Computed values

Task: estimate the DFT (r2SCAN) result for the Σ41 (910)[001] symmetric tilt grain boundary in fcc Ir (remark: this method missed its lab check).
Answer: E_GB 1.833 J/m² and excess volume per unit interface area 0.33 Å

Q: What does DFT (PBEsol) give for the asymmetric 21.8° grain boundary (1 -5 3)/(1 -17 5) (Σ21) in CsCl-type RuAl (remark: not checked against measurements; a lower structure may exist)?
A: The E_GB is 1.7 J/m².